DFT results

- diamond(110):H, neutral As atom on C's site, 1.07 nm² cell: r2SCAN+rVV10 (remark: a carrier lies partly on the slab's underside; its electronic state is in doubt) As Bader charge, second atomic layer 1.62 e, Bader charge of the As atom in the third atomic layer 1.69 e, Bader charge of As in layer 4 1.71 e, As Bader charge (5th atomic layer) 1.72 e